Simulation summary

Sc2Mg2Ag (space group I4/mmm), neutral Sc vacancy, Sc-rich by DFT (r2SCAN) -> formation enthalpy 1.45 eV
Zr6Co7Al16 (space group #225), neutral cobalt vacancy, Co-rich by DFT (r2SCAN) -> formation enthalpy 1.57 eV
Cu2GeTe3 (space group #44), neutral tellurium vacancy, Te-rich by DFT (r2SCAN) -> formation enthalpy 1.42 eV
Ca2GeO4 (space group #62), neutral oxygen vacancy, O-rich by DFT (r2SCAN) -> formation enthalpy 4.38 eV
Hg2BeTe3 (space group Cc), neutral Hg vacancy, Hg-rich by r2SCAN+rVV10 -> formation enthalpy 1.18 eV
mullite-type Bi2Ga4O9, neutral oxygen vacancy, O-rich by DFT (r2SCAN) -> formation enthalpy 4.15 eV
MgHgSe2 (space group #122), neutral mercury vacancy, Hg-rich by DFT (r2SCAN) -> formation enthalpy 2.77 eV
CuAsSe (space group #62), neutral selenium vacancy, Se-rich by DFT (r2SCAN) -> formation enthalpy 2.02 eV